Calculations on cerium europium silver telluride (CeEuAgTe3) (space group #63) with r2SCAN+rVV10 yield an abs(m_spin) on Ce (SOC) of 1.04 Bohr magnetons, an abs(m_spin) on Eu (SOC) of 6.87 Bohr magnetons and a total spin mag. moment incl. SO coupling of 7.97 μB per formula unit. With r2SCAN, we obtain for PuPO4F (space group #62) an abs(m_spin) on Pu (SOC) of 3.38 Bohr magnetons and a total spin mag. moment incl. SO coupling of 3.85 μB per formula unit.